At the B3LYP-D4/C-PCM level, TS3, aqueous H2SO5 oxidation of Ge-Si in GeH(OH)2-SiH3 (SiGe cluster model) (3 further explicit waters, etchant at 1 mol/L, its parts already together, multistep oxidation; at this point: Ge-O forms, O-O breaks and 3 H transfers) shows a Ge–Si distance to the leaving group of 3.146 angstrom, an imaginary-mode frequency νi (magnitude) of 398 cm^-1, a Ge···O distance for the bond being formed of 2.513 angstrom and an angle of the bond being formed to the leaving-group bond of 33 deg.

According to B3LYP-D4/C-PCM, INT1 for H3PO4-aided hydrolysis of the Ge–Si bond in GeH(SiH3)(OH)–SiH3 (SiGe cluster model) in water (3 further explicit waters, etchant at 1 mol/L, direct path with no adduct; at this point: with the bond broken and a new group on the center) has a Ge–Si distance to the leaving group of 4.078 angstrom.

At the B3LYP-D4/C-PCM level, the second transition state in the aqueous cleavage of the Ge-Si bond of GeH2-Si on an edge of a ten-atom cage cut from silicon and capped with H, as on a (100) face, with Si elsewhere (a cluster model of SiGe) by OH⁻ (3 further explicit waters, etchant at 1 mol/L, direct path with no adduct; at this point: H transfer) shows a Ge–Si distance to the leaving group of 4.232 angstrom and an imaginary-mode frequency νi (magnitude) of 1652 cm^-1.

At the B3LYP-D4/C-PCM level, the first transition state in the aqueous cleavage of the Ge-Si bond of GeH2F-SiH3 (a cluster model of SiGe) by F⁻ (3 further explicit waters, etchant at 1 mol/L, direct path with no adduct; at this point: Ge-F forms, Ge-O forms and Ge-Si breaks) shows a Ge–Si distance to the leaving group of 3.283 angstrom and an imaginary-mode frequency νi (magnitude) of 90 cm^-1.

According to B3LYP-D4/C-PCM, the second intermediate in the aqueous oxidation of the Ge-Si bond of Ge(OH)3-SiH3 (a cluster model of SiGe) by H2O2 with F⁻ (3 further explicit waters, etchant at 1 mol/L, its parts already together, multistep oxidation; at this point: with the bond broken and nothing in its place) has a Ge–Si distance to the leaving group of 3.898 angstrom.

At the B3LYP-D4/C-PCM level, the transition state in the aqueous cleavage of the Ge-Si bond of Ge(OH)-Si at a corner of a ten-atom cage cut from silicon and capped with H, as on a (111) face, with Si elsewhere (a cluster model of SiGe) by F⁻ (3 further explicit waters, etchant at 1 mol/L, direct path with no adduct; at this point: Ge-F forms, Ge-Si breaks and H transfer) shows a Ge–Si distance to the leaving group of 4.131 angstrom, an imaginary-mode frequency νi (magnitude) of 1160 cm^-1, a Ge···F distance for the bond being formed of 1.843 angstrom and an angle of the bond being formed to the leaving-group bond of 145 deg.

At the B3LYP-D4/C-PCM level, the third transition state in the aqueous cleavage of the Ge-Si bond of Ge(OH)2-Si on an edge of a ten-atom cage cut from silicon and capped with H, as on a (100) face, with Si elsewhere (a cluster model of SiGe) by OH⁻ (3 further explicit waters, etchant at 1 mol/L, associative path; at this point: H transfer) shows a Ge–Si distance to the leaving group of 4.229 angstrom and an imaginary-mode frequency νi (magnitude) of 1616 cm^-1.

According to B3LYP-D4/C-PCM, TS2 of Ge–Si bond oxidation by HO2⁻(aq), GeH(GeH3)2–SiH3 model cluster of SiGe (3 further explicit waters, etchant at 1 mol/L, multistep oxidation; at this point: Ge-Si breaks) has a Ge–Si distance to the leaving group of 2.766 angstrom and an imaginary-mode frequency νi (magnitude) of 62 cm^-1.

According to B3LYP-D4/C-PCM, the SiGe cluster model Ge(SiH3)(OH)2-SiH3 in the intermediate state of its Ge–Si bond-breaking reaction with HF in water (4 further explicit waters, etchant at 1 mol/L, direct path with no adduct; at this point: with the bond broken and a new group on the center) has a Ge–Si distance to the leaving group of 4.085 angstrom, a d(Ge–F) of the new bond of 1.779 angstrom and an angle θ between the newly formed bond and the bond to the leaving group (LG) of 148 deg.